First-principles data

## Na2HoPuTe4 in P2/m
r2SCAN+rVV10 results
distance to the next valence band of its spin: 0.13 eV

## Ba$_{5}$Bi$_{2}$Sb in Pbam
r2SCAN+rVV10 results
states at the Fermi level: 0.093 per eV per atom

## SmRh3B in Pm-3m
DFT-r2SCAN results
states at the Fermi level per eV per atom of its element (Sm 5d): 0.073
states at the Fermi level per eV per atom of its element (Rh 4d): 0.87
states at the Fermi level per eV per atom of its element (B 2p): 0.028

## Cu$_{5}$ScSn$_{2}$ in P4/mmm
DFT-r2SCAN results
bulk modulus: 113 GPa

## Mn3SnO8 in P2
r2SCAN+U results
distance to the next valence band of its spin: 0.05 eV

## yttrium fluorosulfide (YSF) in R$\bar{3}$m
DFT-r2SCAN results
mean Bader basin volume (Y): 13.6 Å³
mean Bader basin volume (S): 31.6 Å³
mean Bader basin volume (F): 13.3 Å³

## Cl$_{4}$InK$_{2}$Tl in P2/m
r2SCAN with spin–orbit coupling results
valence spin splitting: 0.00 meV
valence spin splitting coefficient α: 0.00 eV Å
conduction spin splitting: 0.00 meV
conduction spin splitting coefficient α: 0.00 eV Å

## PbFCl-type lanthanum fluoride selenide in P4/nmm
DFT-r2SCAN results
mean electron effective mass: 0.49 m_e

## AgMg$_{6}$Pt$_{2}$ in P$\bar{3}$m1
DFT-r2SCAN results
absorption of a small sphere in water (400 to 700 nm): 22 μm²/μm³
absorption of a small sphere in water (700 to 1350 nm): 4.0 μm²/μm³

## C$_{12}$H$_{12}$CrO$_{6}$ in R3
r2SCAN with spin–orbit coupling results
valence spin splitting: 27 meV
conduction spin splitting: 1 meV

## Fr2AsOF5 in I4mm
r2SCAN shifted to the HSE06 gap results
onset of direct absorption at 1 per μm: 5.32 eV
calculated onset above band gap: 0.18 eV
onset of direct absorption at 10 per μm: 8.00 eV
direct absorption at 589 nm: 0.00 per μm
efficiency of an ideal solar cell 0.5 μm thick by direct absorption: 0.0 %

## AlNi$_{2}$Sc$_{2}$ in C2/c
DFT-r2SCAN results
absorption of a small sphere in water (400 to 700 nm): 18 μm²/μm³
absorption of a small sphere in water (700 to 1350 nm): 5.3 μm²/μm³

## O$_{6}$RaRuTe in P312
r2SCAN shifted to the HSE06 gap results
refractive index at 589 nm (across c): 2.51
refractive index at 589 nm (along c): 1.97

## Ba2Ru2Ge2C in C2/m
DFT-r2SCAN results
mean Bader charge (Ba): 1.28 e
mean Bader charge (Ru): -0.30 e
mean Bader charge (Ge): -0.52 e
mean Bader charge (C): -0.91 e

## Na2Co2MnO6 in C2/m
r2SCAN+U results
electrons per atom (filled shells, Co 3d): 7.2
band centre from the valence band top (filled shells, Co 3d): -1.86 eV
electrons per atom (filled shells, Mn 3d): 4.8
band centre from the valence band top (filled shells, Mn 3d): -3.96 eV
electrons per atom (filled shells, O 2p): 5.0
band centre from the valence band top (filled shells, O 2p): -3.08 eV

## NiMnTeO6 in P42nm
r2SCAN+U results
electrons per atom (filled shells, Ni 3d): 8.1
band centre from the valence band top (filled shells, Ni 3d): -2.49 eV
electrons per atom (filled shells, Mn 3d): 4.8
band centre from the valence band top (filled shells, Mn 3d): -4.41 eV
electrons per atom (filled shells, Te 5s): 0.7
band centre from the valence band top (filled shells, Te 5s): -10.36 eV